{"formula": "orthorhombic thulium orthochromite", "xc": "r2SCAN+U", "mean spins with what they induce (Cr) [μB]": 3}
{"formula": "Ag5AsSe4Cl2", "sg": "Amm2", "xc": "r2SCAN+rVV10", "formation energy [eV/atom]": -0.30}
{"formula": "monoclinic Cr6Mn2V", "sg": "No. 12", "xc": "r2SCAN", "mean Bader charge (V) [e]": 0.51, "mean Bader charge (Cr) [e]": 0.00, "mean Bader charge (Mn) [e]": -0.25}
{"formula": "hexagonal N2PSiTi4", "sg": "No. 187", "xc": "r2SCAN", "elastic constant (C11) [GPa]": 296, "elastic constant (C12) [GPa]": 115, "elastic constant (C13) [GPa]": 141, "elastic constant (C33) [GPa]": 379, "elastic constant (C44) [GPa]": 170}